First-principles data

With r²SCAN, we obtain for a PtNiSi2(100) slab in Pmn21 (3.5 Å thick film) (remark: doubtful: it includes the strain energy of another functional's geometry) a surface energy of 1.5 J/m2.
With GGA-PBEsol, we obtain for Ba3PbS4O12 in Pm a theoretical band gap of 4.2 eV.
With GGA-PBE, we obtain for a Ni2MnGa(100) slab in I4/mmm (5.7 Å thick film) a mean distance to the nearest neighbour of 2.478 Å, a distance between the film's outermost nuclei of 4.022 Å and a shortest distance between two atoms of 2.395 Å.
Calculations on an InCo(110) slab in Pm-3m (13.0 Å thick film) with vdW-DF-cx (remark: doubtful) yield a density of states within about 0.2 eV of the Fermi level of 0.821 states/eV per atom and a spin polarisation near the Fermi level of -20.86 %.
With RPBE, we obtain for the (111) surface of Ag3Pd in Pm-3m (4.7 Å film) (remark: doubtful) a density of states within about 0.2 eV of the Fermi level of 0.373 states/eV per atom.
Calculations on Ba2AlAs in Amm2 with GGA-PBE yield a bulk modulus of 29 GPa.
With GGA-PBEsol, we obtain for the (10-10) surface of InAlO3 in P63/mmc (5.6 Å film) a mean distance to the nearest neighbour of 1.895 Å, a distance between the film's outermost nuclei of 4.654 Å and a shortest distance between two atoms of 1.745 Å.
Calculations on SrPd2As2 in I4/mmm with GGA-PBEsol yield a density of states within about 0.4 eV of the Fermi level of 0.454 states/eV per atom.
With GGA-PBEsol, we obtain for a pyrite CoS2(001) slab (10.8 Å thick film) a surface energy of 0.5 J/m2.
With MACE-MPA-0 (machine-learned potential), we obtain for a Ba2N(11-20) slab in R-3m (7.9 Å thick film) a surface energy of 0.2 J/m2.
Calculations on a rock-salt CsCl(001) slab (10.3 Å thick film) with GGA-PBEsol yield an ionization energy of 5.8 eV. In experiments on CsCl (Pm-3m), the ionisation energy is 7.71 eV (photoelectric threshold).
Calculations on a nanosheet of ordered GeSe0.5Te0.5 in P21/m (2 ML) with vdW-DF-cx (remark: doubtful: the cells may differ in a second way, such as a distortion that only some of them made, so their differences needn't come from the stated change) yield a hole mass (harmonic mean over directions) of 0.091 m_e.